DFT results

DFT (r2SCAN) predicts that LiScTl₂ (P4/mmm) has a cell volume per atom of 22 Å³ per atom.
DFT (r2SCAN) gives Ce₂Cu₂O₂TeSe (P4mm) a me* in the ab plane of 0.81 m_0.
DFT (r2SCAN) gives ScMgPd (P6̄2m) (remark: metallic, and in good metals electrons carry most of the heat) a bulk-to-shear modulus ratio of 5.19, a longitudinal sound velocity vL of 4.62 km/s, a shear wave velocity of 1.81 km/s, an average elastic wave velocity vm of 2.05 km/s, a θD of 228 K and a lower limit of lattice thermal conductivity of 0.64 W m⁻¹ K⁻¹.
DFT (r2SCAN) predicts that PbCdGeO₅ (C2/c) has an absolute value of eQV_zz/h at the germanium nucleus of 14.2 MHz and a highest nuclear quadrupole resonance frequency of germanium of 2.20 MHz.